Within r²SCAN, Pt2RhSn [P4/mmm] is found to have an interband ε2 (0.5 eV) of 15, an interband ε2 (0.75 eV) of 22, an interband ε2 (1 eV) of 31, an interband ε2 (1.25 eV) of 37, an interband ε2 (1.5 eV) of 49 and an interband ε2 (2 eV) of 36.
ZnCo4Se8 [F-43m] was studied in r²SCAN, where its interband ε2 (0.5 eV) equals 26, its interband ε2 (0.75 eV) equals 30, its interband ε2 (1 eV) equals 10, its interband ε2 (1.25 eV) equals 15, its interband ε2 (1.5 eV) equals 16 and its interband ε2 (2 eV) equals 14.